First-principles data

Task: estimate the DFT-PBEsol result for a neutral O vacancy in HfO2 (P42/nmc) (under +3% of biaxial strain in the (001) plane, 24-atom cell, O-rich).
Answer: E_f 6.35 eV

Q: What does PET-MAD-S 1.6 (machine-learned potential) give for neutral C_Si in Ti5Si3C (P6_3/mcm) (36-atom supercell, referenced to the pure elements)?
A: The E_f is 1.88 eV.